Computed values

polar orthorhombic (Pca21) ZrO2 with N on 3.12% of the anion sites and F on 3.12% of the anion sites, stress-free, Zr32O60N2F2 cell, uniform polarization reversal with oxygen crossing the cation planes, through Pbcm / r2SCAN+rVV10 / average anion displacement relative to the cations: 0.706 Å / effective charge per anion over the polarization reversal path: -1.96 e
Be/Ti co-substituted wurtzite AlN with cation-site fractions of 8.33% Be and 8.33% Ti, zero stress, single Al40Be4Ti4N48 SQS, homogeneous polarization switching via the nonpolar h-BN-like phase / r2SCAN+rVV10 / average anion displacement relative to the cations: 1.136 Å / effective charge per anion over the polarization reversal path: -2.98 e
Zn/Zr co-substituted wurtzite Al0.75Sc0.25N with cation-site fractions of 4.17% Zn and 4.17% Zr, zero stress, single Al32Sc12Zr2Zn2N48 SQS, homogeneous polarization switching via the nonpolar h-BN-like phase / r2SCAN+rVV10 / average anion displacement relative to the cations: 1.074 Å / effective charge per anion over the polarization reversal path: -3.01 e
polar o-Hf0.5Zr0.5O2 co-doped on the cation sublattice with Sc (3.12%) and P (3.12%), unstressed, one Hf15Zr15ScPO64 SQS, uniform polarization inversion, polar → tetragonal → reversed polar / r2SCAN+rVV10 (remark: the tetragonal structure is distorted) / average anion displacement relative to the cations: 0.515 Å / effective charge per anion over the polarization reversal path: -1.95 e
polar o-Hf0.5Zr0.5O2 co-doped on the cation sublattice with Zn (6.25%) and W (6.25%), zero stress, single Hf14Zr14Zn2W2O64 SQS cell, homogeneous polarization switching with polar and spacer layers interchanged / r2SCAN+rVV10 / average anion displacement relative to the cations: 0.554 Å / effective charge per anion over the polarization reversal path: -1.99 e
polar o-HfO2 co-doped on the cation sublattice with Sr (3.12%) and Nb (6.25%), zero stress, single Hf29Nb2SrO64 SQS cell, homogeneous polarization switching with polar and spacer layers interchanged / r2SCAN+rVV10 / average anion displacement relative to the cations: 0.575 Å / effective charge per anion over the polarization reversal path: -1.96 e
polar orthorhombic (Pca21) Hf0.5Zr0.5O2 with Sr on 3.12% of the cation sites and compensating vacancies on 1.56% of the O sites, (111) film at -1% biaxial strain, one quasi-random Zr16Hf15SrO63 cell, uniform polarization reversal through the tetragonal structure / r2SCAN+rVV10 / average anion displacement relative to the cations: 0.546 Å / effective charge per anion over the polarization reversal path: -1.97 e
Zn/Sn co-substituted wurtzite AlN with cation-site fractions of 12.5% Zn and 12.5% Sn, zero stress, single Al36Zn6Sn6N48 SQS, homogeneous polarization switching via the nonpolar h-BN-like phase / r2SCAN+rVV10 / average anion displacement relative to the cations: 1.213 Å / effective charge per anion over the polarization reversal path: -2.97 e